Q: What does PBE give for Ta3WC4 [No. 12] (+1.5% biaxial strain in the (001) plane)?
A: The electronic DOS in a window of about ±0.2 eV centered on the Fermi energy is 0.360 states/eV per atom, the strain energy is 9.885 meV/atom and the avg. in-plane stress (+ = tension) is 9.883 GPa.

Task: estimate the PET-OMat-S (machine-learned potential) result for RuCo2Si6 [No. 139].
Answer: lowest ω_opt(Γ) (< 0 if imaginary) 121.7 cm⁻¹

Q: What does r2SCAN give for Si2SbAsTe5 [No. 156] (P3m1 order with 10% unlike pairs) (remark: doubtful: it includes the strain energy of another functional's geometry)?
A: The formation energy from the elements is 0.11 eV per atom.

Task: estimate the PBE result for PbCNi3 [Pm-3m] (on the lattice of MgCNi3).
Answer: net magnetization 0.00 Bohr magnetons per atom

Task: estimate the PBE result for Ni5Ge3 [No. 15].
Answer: calculated energy gap 0.00 eV

Q: What does PBE give for NiAs-type CrTe [P63/mmc] (+2.25% shear strain between [11-20] and [0001])?
A: The mean nearest-neighbor separation is 2.821 Å, the smallest first-neighbour distance of chromium is 2.821 Å and the maximum first-shell Cr–neighbour separation r_max is 3.131 Å.

Task: estimate the PBEsol result for Nb2VRe [No. 10] (+1% uniaxial strain along [010]).
Answer: volume per atom 15.6 Å^3/atom

Q: What does PBE+U give for NaZnCoF6 [No. 102]?
A: The lattice parameter a is 4.844 Å and the c is 9.627 Å.

Q: What does PBE0@PBE give for a sheet of GeBi2Se2Te2?
A: The calculated smallest direct gap is 1.198 eV.

Task: estimate the PET-OMat-S (machine-learned potential) result for GaBN2 [No. 160] (at 5 GPa).
Answer: volume per atom 8.6 Å^3/atom

Task: estimate the LDA result for Ruddlesden-Popper Sr2HfO4 [No. 139] (+1.6% biaxial strain in the (100) plane).
Answer: calculated smallest direct gap 3.698 eV

Task: estimate the PBEsol result for Be12Ta [I4/mmm].
Answer: formation energy from the elements -0.14 eV per atom

Task: estimate the PBE result for Ca2RuNbO6 [No. 123].
Answer: net magnetization 0.11 Bohr magnetons per atom

Task: estimate the PET-OMat-S (machine-learned potential) result for YFe4Al8 [I4/mmm] (+1.6% biaxial strain in the (001) plane).
Answer: strain energy 6.919 meV/atom and avg. in-plane stress (+ = tension) 4.584 GPa

Q: What does rigid-ion Morse (force field) give for ordered Ge0.25Si0.75O2 [No. 71] (+3% biaxial strain in the (010) plane) (remark: without LO-TO splitting)?
A: The highest optical phonon frequency at Γ is 989 cm⁻¹.

Q: What does PBEsol give for Mg2CdZn2S5 [No. 160]?
A: The mass per unit volume is 3.471 g/cm^3, the mean nearest-neighbor separation is 2.377 Å, the lattice parameter a is 3.933 Å, the c is 48.42 Å and the mean bond length between the S site and its 4 nearest neighbours is 2.414 Å.